Simulation summary

When the gas-phase reaction cyclo[C(CH3)CH2CH2CH2CH] → cyclo[C(CH3)CHCH2CH2CH] + H is calculated with ωB97M(2)//PBE0-D3(BJ) (remark: not checked against measurements), the reaction enthalpy at 298 K is 358.7 kJ/mol.
We ran optB88-vdW//PBE0-D3(BJ) on the gas-phase reaction SiI3OCH(CH2N(CH3)2)(CH3) → CH3N(CH3)CH2CHCH2 + SiI3OH (remark: not checked against measurements) and found that its reaction enthalpy at 298 K is 77.5 kJ/mol.
We ran CCSD(T)//PBE0-D3(BJ) on the gas-phase reaction CH3CH(OH)CH2NCH2 → CH3CHCHNCH2 + H2O (remark: not checked against measurements) and found that its reaction enthalpy at 298 K is 37.7 kJ/mol.
When the gas-phase reaction cyclo[CH(CH3)CH2CH2CH2CH2] → cyclo[CH(CH3)CH2CH2CHCH] + H2 is calculated with ωB97M-V//PBE0-D3(BJ) (remark: not checked against measurements), the reaction enthalpy at 298 K is 118.0 kJ/mol.
When the gas-phase reaction SiH3(NEt2) + HF → SiH2F(NEt2) + H2 is calculated with CCSD(T)//PBE0-D3(BJ), the reaction enthalpy at 298 K is -146.4 kJ/mol.
When the gas-phase ligand exchange Ru(CH3)Cp(CO)2 + SiH2Cl2 → RuCpCl(CO)2 + SiH2ClCH3 is calculated with PW6B95-D3(BJ)//ωB97X-D3(BJ) (remark: not checked against measurements), the reaction enthalpy at 298 K is -13.5 kJ/mol.
We ran r²SCAN-D4//PBE0-D3(BJ) on the gas-phase reaction MoCp(allyl)(CO)2 + NH3 → Mo(allyl)(NH2)(CO)2 + CpH (remark: not checked against measurements) and found that its reaction enthalpy at 298 K is 187.6 kJ/mol.
We ran RPBE//PBE0-D3(BJ) on the gas-phase reaction CH3NHCCH → CHCNH + CH3 and found that its reaction enthalpy at 298 K is 230.2 kJ/mol.
When the gas-phase reaction SiH2F2 → SiHF2 + H is calculated with optB88-vdW//PBE0-D3(BJ) (remark: not checked against measurements), the reaction enthalpy at 298 K is 386.8 kJ/mol.
When the gas-phase reaction Ta(iBu)F4 → TaHF4 + Me2C=CH2 is calculated with r²SCAN-D4//PBE0-D3(BJ) (remark: not checked against measurements), the reaction enthalpy at 298 K is 125.9 kJ/mol.
When the gas-phase reaction BH2(NiPr2) → BH + HNiPr2 is calculated with PBE0-D3(BJ) (remark: not checked against measurements), the reaction enthalpy at 298 K is 519.7 kJ/mol and the reaction entropy at 298 K and 1 bar is 160 J/(mol K).
When the gas-phase reaction In(OMe) → InH + HCHO is calculated with CCSD(T)//PBE0-D3(BJ) (remark: not checked against measurements), the reaction enthalpy at 298 K is 181.4 kJ/mol.
We ran PBE0-D3(BJ) on the gas-phase reaction Bi(NiPr2)3 → BiH(NiPr2)2 + iPrN=CMe2 (remark: not checked against measurements) and found that its reaction enthalpy at 298 K is 56.0 kJ/mol and its reaction entropy at 298 K and 1 bar is 228 J/(mol K).
We ran CCSD(T)//ωB97X-D3(BJ) on the gas-phase reaction MoO2Br2 + Si(OSiH3)3 → MoO2Br + SiBr(OSiH3)3 (second reactant: a molecular model of an E′ centre, which is a threefold Si with an unpaired electron; surface modeled: silica) (remark: not checked against measurements; the pair has a much lower bound form, so the molecule may stay on the site instead) and found that its reaction enthalpy at 298 K is -77.9 kJ/mol.
When the gas-phase reaction cyclo[C(CH3)(SiI3)CHCHCHCH] → cyclo[C(CH2)CHCHCHCH] + SiHI3 is calculated with RPBE//PBE0-D3(BJ) (remark: not checked against measurements), the reaction enthalpy at 298 K is 70.1 kJ/mol.
We ran RPBE//PBE0-D3(BJ) on the gas-phase reaction Ti(N(CH3)2)4 → TiH(N(CH3)2)3 + CH3NCH2 (remark: not checked against measurements) and found that its reaction enthalpy at 298 K is 146.1 kJ/mol.
When the reaction GeCl$_4$(g) + SiH$_4$(g) → GeCl$_3$SiH$_3$(g) + HCl(g) is calculated with PW6B95-D3(BJ)//ωB97X-D3(BJ) (remark: not checked against measurements), the reaction enthalpy at 298 K is 32.5 kJ/mol.
When the gas-phase reaction TiCl4 + SiH4 → TiHCl3 + SiH3Cl is calculated with PBE0-D3(BJ) (remark: not checked against measurements), the reaction enthalpy at 298 K is 91.1 kJ/mol and the reaction entropy at 298 K and 1 bar is 31 J/(mol K).
We ran ωB97M-V//PBE0-D3(BJ) on the gas-phase reaction AlCl3 + H2S → AlCl2(SH) + HCl (remark: not checked against measurements) and found that its reaction enthalpy at 298 K is 41.6 kJ/mol, its Gibbs energy of reaction at 298 K and 1 bar is 40 kJ/mol, its Gibbs energy of reaction at 500 K and 1 bar is 38 kJ/mol and its Gibbs energy of reaction at 700 K and 1 bar is 36 kJ/mol.
When the gas-phase reaction Mo(NEt2)5 → Mo(NHEt)(NEt2)4 + C2H4 is calculated with ωB97M(2)//PBE0-D3(BJ) (remark: not checked against measurements), the reaction enthalpy at 298 K is 45.6 kJ/mol.
When the gas-phase reaction SiCl(CH3)3 + C6H5OH → Si(CH3)3(OC6H5) + HCl (second reactant: a molecular model of a phenolic hydroxyl; surface modeled: an oxidised carbon mask, or a resist) is calculated with ωB97M-V//ωB97X-D3(BJ) (remark: not checked against measurements), the reaction enthalpy at 298 K is 5.2 kJ/mol, the Gibbs energy of reaction at 100 °C and 1 bar is 15.9 kJ/mol, the Gibbs energy of reaction at 200 °C and 1 bar is 19.7 kJ/mol, the Gibbs energy of reaction at 300 °C and 1 bar is 23.5 kJ/mol and the Gibbs energy of reaction at 400 °C and 1 bar is 27.4 kJ/mol.
When the gas-phase ligand exchange NbBr5 + AlH(CH3)2 → NbHBr4 + Al(CH3)2Br is calculated with PBE0-D3(BJ)//ωB97X-D3(BJ) (remark: not checked against measurements), the reaction enthalpy at 298 K is -74.1 kJ/mol.
When the bimolecular gas-phase exchange TiF$_4$ + AlH$_3$ → TiHF$_3$ + AlH$_2$F is calculated with r²SCAN-D4//ωB97X-D3(BJ) (remark: not checked against measurements), the reaction enthalpy at 298 K is 20.7 kJ/mol.
We ran r²SCAN-D4//PBE0-D3(BJ) on the gas-phase reaction Pt(CH3)2(CO)2 → Pt(CO)2 + C2H6 (remark: not checked against measurements) and found that its reaction enthalpy at 298 K is 4.8 kJ/mol.